Compound; Case; Method; Remark; Ru 3d5/2 core-level shift with respect to the substrate line [eV]
bare RuAl (110) substrate; "surface Ru atom (bonded to 6 Al and 4 Ru, and to Ti of the adsorbate; 0.1 Å below the adsorbate-free surface's top heavy atom) beside intact adsorbed TiF4, surface coverage 1.00 nm⁻²"; PBEsol ΔSCF on r²SCAN+rVV10 geometries; its lab check passed, but had no case like this; 0.16